| Crystal | System | Theory | Remark | Result |
|---|---|---|---|---|
| α-cristobalite SiO2(101) with a single-silanol density of 4.9 nm⁻² | band of the O-H stretch of hydrogen-bonded OH bonded to Si (one mode per cell) at the reacting site before the step Hf-O-H* + Hf(NMe2)4 → Hf-O-Hf(NMe2)3* + HNMe2 (earlier: HfCl4 binds at O-H and loses Cl as HCl, then H2O replaces the grafted group's Cl with OH, releasing HCl (three times)), cell covering 1.6 square nanometres | rev-vdW-DF2 | - | mean bond distance of the stretching bonds 0.994 Å |
| amorphous HfO2 with a surface OH density of 6.7 nm⁻² | band of the O-H stretch of weakly hydrogen-bonded OH bonded to two Hf (the lower in wavenumber of 2 such; one mode per cell) at the reacting site before the step O-HfCl3* + H2O → O-HfCl2(OH)* + HCl (earlier: HfCl4 binds at O-H and loses Cl as HCl), cell covering 1.2 square nanometres | rev-vdW-DF2 | one small patch, and a learned potential made the glass | mean bond distance of the stretching bonds 0.979 Å |
| bare Si(100), with buckled dimers (p(2×2)) | band of the symmetric N-C stretch of CH3 bonded to N (the lower in wavenumber of 2 such; one mode per cell) at the reacting site after the step HfCp(NMe2)3 → Hf(C5H5)(NMe2)2* + NMe2*, 1.2 nm² cell | r²SCAN+rVV10 | the product may have lower forms | mean bond distance of the stretching bonds 1.481 Å; Cartesian harmonic force constant k coupling the two atoms along their bond 16.8 eV/Å² |
| clean (100) face of germanium with p(2×2)-ordered buckled dimers | band of the Ge-N stretch of N bonded to two C and Ge (one mode per cell) at the reacting site after the step SiMe3(NMe2) → SiMe3* + NMe2*, cell covering 1.3 square nanometres | GGA-PBEsol | the product may have lower forms | mean bond distance of the stretching bonds 1.872 Å |
| amorphous InGaZnO4 with 6.9 OH per nm² | band of the W-F stretch of F bonded to W (mixed with the W-O stretch of OH bonded to Ga and W; skeletal bend at W bonded to five F and two O; the 3rd highest in wavenumber of 3 such; one mode per cell) at the reacting site before the step O-WF5* + H2O → O-WF4(OH)* + HF (earlier: WF6 binds at O-H and loses F as HF), 1.2 nm² cell | GGA-PBEsol | one small patch, and a learned potential made the glass | mean bond distance of the stretching bonds 1.919 Å |
| pristine Ru(0001) slab | band of the Ru-O stretch of O bonded to C and Ru (2 modes per cell) at the reacting site before the step W(CO)5* → W(CO)4* + CO* (earlier: W(CO)6 dissociates at its bond to CO), cell covering 1.0 square nanometres | GGA-PBEsol | - | mean bond distance of the stretching bonds 2.154 Å |
| NH2/NH-terminated β-Si3N4(0001) (6.0 NH2 nm⁻², 6.0 NH nm⁻²) | band of the symmetric N-H stretch of weakly hydrogen-bonded NH2 bonded to Hf and Si (one mode per cell) at the reacting site after the step N-Hf(NH2)(NEtMe)2* + NH3 → N-Hf(NH2)2(NEtMe)* + HNEtMe (earlier: Hf(NEtMe)4 binds at N-H and loses NEtMe as HNEtMe, then NH3 replaces the grafted group's NEtMe with NH2, releasing HNEtMe), cell covering 1.5 square nanometres | rev-vdW-DF2 | the product may have lower forms | mean bond distance of the stretching bonds 1.027 Å |
| bare AlN(10-10) | band of the antisymmetric Al-N stretch of N bonded to three Al and Si (mixed with the Si-C stretch of CH3 bonded to Al and Si; the lower in wavenumber of 2 such; one mode per cell) at the reacting site after the step SiMe3(NMe2) → SiMe3* + NMe2*, cell covering 0.9 square nanometres | r²SCAN+rVV10 | the product may have lower forms | mean bond distance of the stretching bonds 1.952 Å; Cartesian harmonic force constant k coupling the two atoms along their bond 5.4 eV/Å²; proportion of the band due to the named motion 43 % |